{"compound": "PtMnBr₆", "space_group": "R-3, no. 148", "method": "LDA+U", "electron effective mass [mₑ]": 1.46}
{"compound": "AlNa₂I₃", "space_group": "Immm, no. 71", "method": "DFT (PBEsol)", "remark": "doubtful", "electron effective mass [mₑ]": 0.32}
{"compound": "Cd₂SnNa₂Te₄", "space_group": "C2/m, no. 12", "method": "EV93", "electron effective mass [mₑ]": 0.29}
{"compound": "BaCaSn", "space_group": "P4/nmm", "method": "r2SCAN meta-GGA", "electron effective mass [mₑ]": 0.17}